Simulation summary

compound & symmetry & theory & shear modulus (Hill average) [GPa] & Young's modulus (Hill average) [GPa] & elastic constant C11 [GPa] & elastic constant C12 [GPa] & elastic constant C13 [GPa] & elastic constant C33 [GPa] \\
\hline
ordered HgS0.5Se0.25Te0.25 & I-4 & DFT (LDA) & 15.05 & 41.54 & 68.89 & 52.17 & 52.60 & 68.81 \\